A vacancy on the selenium sublattice (VSe) in Cs₂CdSn₃Se₈ (P2₁2₁2₁, orthorhombic) (crystallographic site 4a located at 0.03, 0.87, 0.46) was studied in r2SCAN+rVV10 with HSE06 band edges (remark: further charges may be stable), where its transition level ε(2+/+) measured from the VBM equals 0.27 eV, its transition level ε(2+/+) measured down from the CBM equals 1.74 eV, its transition level ε(+/0) measured from the VBM equals 0.30 eV and its transition level ε(+/0) measured down from the CBM equals 1.71 eV. The (100) facet of Ba₅P₄ (Cmce, orthorhombic) (outermost layer P, subsurface 2 Ba) was studied in r2SCAN+rVV10, where its change in distance of the outermost P atoms from the slab midplane on relaxation equals -0.19 Å.